crystal & space group & system & theory & calculated minimum direct band gap [eV] \\
\hline
Mg₃Zn₂Cd₃Se₈ & Pm & on the lattice of Mg3Zn2Cd3S8 & DFT (LDA) & 1.013 \\
WMo2S6 & P3m1 & - & PBE0@PBE & 2.811 \\